crystal  symmetry  system  theory  result  experiment
InSc3STe5  Cm  -  r²SCAN+rVV10  density ρ 5.083 g cm⁻³; avg. NN distance rNN 2.707 Å; cell length a 20.63 Å; b-axis lattice constant 4.149 Å; c-axis lattice parameter 7.023 Å; angle between the a and c axes of the conventional cell 91.97 deg  -
tetragonal RuCo2Al3  P4/mmm, #123  -  PBEsol  density ρ 6.938 g cm⁻³; avg. NN distance rNN 2.484 Å; cell length a 2.883 Å; c-axis lattice parameter 8.633 Å; average Co-site bond length (14 nearest neighbors) 2.645 Å  -
trigonal PdGe4  P3_121, #152  -  r2SCAN  density ρ 7.241 g cm⁻³; avg. NN distance rNN 2.589 Å; cell length a 6.307 Å; c-axis lattice parameter 7.927 Å; average Pd-site bond length (8 nearest neighbors) 2.610 Å  -
monoclinic BiAs2ScSe2Te4  Pm, #6  -  r²SCAN+rVV10  density ρ 6.160 g cm⁻³; avg. NN distance rNN 2.772 Å; cell length a 7.214 Å; b-axis lattice constant 4.049 Å; c-axis lattice parameter 19.94 Å; angle between the a and c axes of the conventional cell 97.19 deg  -
RuPt2AgAu4  R-3m  -  r2SCAN  density ρ 17.26 g cm⁻³; avg. NN distance rNN 2.771 Å; cell length a 4.554 Å; c-axis lattice parameter 22.28 Å; average Au-site bond length (8 nearest neighbors) 2.788 Å  -
Pt3AgGa2  P4/mmm  -  r2SCAN  density ρ 15.13 g cm⁻³; avg. NN distance rNN 2.659 Å; cell length a 2.871 Å; c-axis lattice parameter 11.08 Å; average Ga-site bond length (12 nearest neighbors) 2.732 Å  -
monoclinic Fe2Li6CuAg  Cm, #8  -  r2SCAN  density ρ 3.618 g cm⁻³; avg. NN distance rNN 2.562 Å; cell length a 11.04 Å; b-axis lattice constant 2.764 Å; c-axis lattice parameter 9.863 Å; angle between the a and c axes of the conventional cell 97.78 deg  -
orthorhombic silicon arsenide (SiAs)  Pnnm, #58  P = 8 GPa  r2SCAN  density ρ 4.677 g cm⁻³; avg. NN distance rNN 2.375 Å; average As-site bond length (3 nearest neighbors) 2.392 Å  SiAs (C2/m) at ambient pressure: density 3.76 g/cm³
Cu2Ga2Se2TeS  P1  -  r2SCAN  density ρ 5.446 g cm⁻³; avg. NN distance rNN 2.368 Å; cell length a 5.629 Å; b-axis lattice constant 5.661 Å; c-axis lattice parameter 6.835 Å; average Ga-site bond length (4 nearest neighbors) 2.454 Å  -
hexagonal LaFe2Sn  P6_3/mmc, #194  -  PBEsol  density ρ 7.419 g cm⁻³; avg. NN distance rNN 2.578 Å; cell length a 4.424 Å; c-axis lattice parameter 9.752 Å; average Sn-site bond length (6 nearest neighbors) 2.561 Å  -
Y2Au6Al  C2/m  -  r2SCAN  density ρ 12.75 g cm⁻³; avg. NN distance rNN 2.662 Å; cell length a 10.75 Å; b-axis lattice constant 6.210 Å; c-axis lattice parameter 5.411 Å; angle between the a and c axes of the conventional cell 90.02 deg  -
Sr4Sc2C  I41/amd  -  r2SCAN  density ρ 2.923 g cm⁻³; avg. NN distance rNN 2.860 Å; cell length a 5.493 Å; c-axis lattice parameter 34.08 Å; average Sc-site bond length (12 nearest neighbors) 3.929 Å  -
hexagonal SrP  P6_3/mmc, #194  optimized from the NiAs prototype  r2SCAN  density ρ 3.308 g cm⁻³; avg. NN distance rNN 3.129 Å; cell length a 4.093 Å; c-axis lattice parameter 8.205 Å; shortest interatomic distance involving Sr 3.129 Å  -
rhombohedral HoInSe2  R-3m, #166  -  PBEsol  density ρ 6.813 g cm⁻³; avg. NN distance rNN 2.925 Å; cell length a 4.086 Å; average In-site bond length (6 nearest neighbors) 3.153 Å  -
tetragonal PdPt4Ni3  I4/mmm, #139  -  r2SCAN  density ρ 16.14 g cm⁻³; avg. NN distance rNN 2.630 Å; cell length a 3.841 Å; c-axis lattice parameter 14.82 Å; average Pd-site bond length (12 nearest neighbors) 2.729 Å  -
tetragonal Ge3C2  I-4m2, #119  P = 2 GPa  r²SCAN+rVV10  density ρ 5.696 g cm⁻³; avg. NN distance rNN 2.000 Å; minimum distance from C to its nearest neighbors 1.634 Å; longest C–neighbour distance in the first coordination sphere 1.883 Å; ΔV/V -6.769 %  -
monoclinic LiCe2OsO6  P2_1/c, #14  -  PBEsol  density ρ 8.324 g cm⁻³; avg. NN distance rNN 2.056 Å; cell length a 5.230 Å; b-axis lattice constant 5.860 Å; c-axis lattice parameter 9.113 Å; angle between the a and c axes of the conventional cell 125.0 deg  -
monoclinic Ba3Al2GeSi  C2/c, #15  -  r2SCAN  density ρ 4.227 g cm⁻³; avg. NN distance rNN 2.973 Å; cell length a 6.725 Å; b-axis lattice constant 19.99 Å; c-axis lattice parameter 6.725 Å; angle between the a and c axes of the conventional cell 99.98 deg  -
TiIr4Al3  P4/mmm  -  r2SCAN  density ρ 13.39 g cm⁻³; avg. NN distance rNN 2.628 Å; cell length a 5.843 Å; c-axis lattice parameter 3.261 Å; average Ir-site bond length (8 nearest neighbors) 2.632 Å  -
rhombohedral AgPSe2  R-3m, #166  -  r2SCAN  density ρ 6.117 g cm⁻³; avg. NN distance rNN 2.678 Å; cell length a 3.778 Å; c-axis lattice parameter 19.55 Å; average P-site bond length (6 nearest neighbors) 2.630 Å  -
monoclinic Nb2TaC2  C2/c, #15  -  r2SCAN  density ρ 9.944 g cm⁻³; avg. NN distance rNN 2.148 Å; cell length a 5.454 Å; b-axis lattice constant 9.359 Å; c-axis lattice parameter 5.452 Å; angle between the a and c axes of the conventional cell 110.3 deg  -
pyrite-type germanium dioxide  -  -  r2SCAN  density ρ 6.720 g cm⁻³; avg. NN distance rNN 1.918 Å; cell length a 4.694 Å; average Ge-site bond length (6 nearest neighbors) 1.918 Å  GeO2 (amorphous): density 3600 kg/m³, or 3.6 g/cm³
MnFe5Ni2  P42/mmc  -  r2SCAN  density ρ 7.906 g cm⁻³; avg. NN distance rNN 2.471 Å; cell length a 5.806 Å; c-axis lattice parameter 5.627 Å  -
orthorhombic Na2CdPb  Cmcm, #63  -  PBEsol  density ρ 5.405 g cm⁻³; avg. NN distance rNN 3.086 Å; cell length a 9.666 Å; b-axis lattice constant 7.956 Å; c-axis lattice parameter 5.842 Å; average Na-site bond length (15 nearest neighbors) 3.626 Å  -